Calculated properties

r2SCAN with HSE06 band edges predicts that a Zn_i center in InAlP2 [P-4m2] (remark: a lower state may be missing) has a transition level above valence band (+2/+1) of 1.54 eV, a transition level below conduction band (+2/+1) of 0.73 eV, a transition level above valence band (+1/0) of 1.83 eV and a transition level below conduction band (+1/0) of 0.44 eV.

DFT (r2SCAN) gives Ga on Si's site next to interstitial Fe in diamond cubic Si [Fd-3m] (net spin 4 μB at charge +1 and 3 μB at charge 0) (remark: this method missed its lab check) a transition level above valence band (+1/0) of 0.02 eV and a transition level below conduction band (+1/0) of 0.75 eV.

hybrid DFT (HSE06) gives interstitial F in stibnite Sb2S3 [Pnma] (remark: a lower state may be missing; this method missed its lab check) a transition level above valence band (+1/-1) of 0.66 eV and a transition level below conduction band (+1/-1) of 1.17 eV.

hybrid DFT (HSE06) gives Be on Si's site next to interstitial F in 4H-SiC [P63mc] (in its lowest form at each charge) (remark: the pair may not be bound; its two charges lie on unlike sites or axes; not checked against measurements) a transition level above valence band (-1/-3) of 2.80 eV, a pressure coefficient of the transition level's height above the valence band (-1/-3) of 3 meV/GPa and a pressure coefficient of the transition level's depth below the conduction band (-1/-3) of -1 meV/GPa.

DFT (r2SCAN) predicts that the (Fe_Ga–Cd_Ga) defect complex in GaN (most stable configuration of each charge state) (remark: its two charges lie on unlike sites or axes; not checked against measurements) has a transition level above valence band (0/-1) of 0.74 eV, a pressure coefficient of the transition level's height above the valence band (0/-1) of 9 meV/GPa and a pressure coefficient of the transition level's depth below the conduction band (0/-1) of 26 meV/GPa.

r2SCAN+rVV10 on r2SCAN geometries gives calcium interstitial in amorphous La2Si2O7 (energetically preferred site of each cell, arithmetic mean over cells) (remark: not checked against measurements; a learned potential made the glass; a charge between them is left out, as it didn't stay on the guest) a transition level above valence band (+2/0) of 4.08 eV.

G0W0 from r2SCAN + r2SCAN relaxation energies gives interstitial Ru in Si2CN4 [Aea2] (remark: a lower state may be missing; less sure for a partly filled d or f shell; an unsure finite-size correction; the host's gap may be too narrow; not converged with the cell's size; not checked against measurements) a transition level above valence band (+2/+1) of 2.11 eV.

rev-vdW-DF2 gives Co_Mo–H_ad complex in free-standing monolayer 2H-MoS2 (remark: such values missed their lab check) a transition level above valence band (0/-1) of 1.28 eV, a transition level below conduction band (0/-1) of 0.44 eV, a transition level relative to the vacuum level (0/-1) of -4.88 eV, a transition level above valence band (-1/-2) of 2.24 eV, a transition level below conduction band (-1/-2) of -0.51 eV and a transition level relative to the vacuum level (-1/-2) of -3.92 eV.

DD-RSH-CAM gives a Ba_Al center in GaAlSb2 [P-4m2] (ordered alloy) (remark: spin-orbit coupling matters here, and is left out; this method missed its lab check) a transition level above valence band (+1/-1) of 0.40 eV and a transition level below conduction band (+1/-1) of 0.76 eV.

DD-r2SCAN gives a Co_Ti center in tetragonal SrTiO3 (net spin moment: 3 μB for charge 0, 4 μB for charge -1, metastable defect configuration for charge 0) (remark: depends on the cell's size; the host itself traps this carrier about as well; may include a distortion of the host itself) a transition level above valence band (0/-1) of 0.79 eV and a transition level below conduction band (0/-1) of 2.96 eV.

HISS gives a C_La center in hexagonal La2O3 [P-3m1] (net spin moment: 1 μB for charge -2, 2 μB for charge -3, metastable defect configuration for charge -2) (remark: one charge is never the lowest (negative U); the same atoms are lower as another defect; this method missed its lab check) a transition level above valence band (-2/-3) of 4.05 eV and a transition level below conduction band (-2/-3) of 1.84 eV.

hybrid DFT (HSE06) predicts that an adatom of H on free-standing monolayer TiS3 (remark: the same atoms are lower as another defect; a charge is only barely stable; such values missed their lab check) has a transition level above valence band (0/-1) of 1.00 eV, a transition level below conduction band (0/-1) of 0.09 eV and a transition level relative to the vacuum level (0/-1) of -4.76 eV.

r2SCAN+rVV10 gives a vacancy of In beside an adatom of H in free-standing monolayer InSe (remark: one charge is never the lowest in HSE06 (negative U); such values missed their lab check) a transition level above valence band (+1/0) of -0.08 eV, a transition level below conduction band (+1/0) of 2.15 eV and a transition level relative to the vacuum level (+1/0) of -6.35 eV.

hybrid DFT (HSE06) gives a Ni_i center in zircon-type ZrSiO4 (remark: a lower state may be missing; less sure for a partly filled d or f shell; the host's gap may be too narrow; this method missed its lab check) a transition level above valence band (+3/+2) of 0.31 eV, a transition level below conduction band (+3/+2) of 6.15 eV, a transition level above valence band (+2/+1) of 3.42 eV, a transition level below conduction band (+2/+1) of 3.04 eV, a transition level above valence band (+1/0) of 5.07 eV and a transition level below conduction band (+1/0) of 1.39 eV.

HISS gives Li on Al's site in α-Al2O3 [R-3c] (net spin 1 μB at charge +1 and 0 μB at charge 0) (remark: this method missed its lab check) a transition level above valence band (+1/0) of 1.29 eV and a transition level below conduction band (+1/0) of 8.15 eV.

r2SCAN+rVV10 with HSE06 band edges gives a Si_Pb center in rocksalt PbSe [Fm-3m] (remark: spin-orbit coupling matters here, and is left out; this method missed its lab check) a transition level above valence band (+2/0) of 0.43 eV and a transition level below conduction band (+2/0) of 0.29 eV.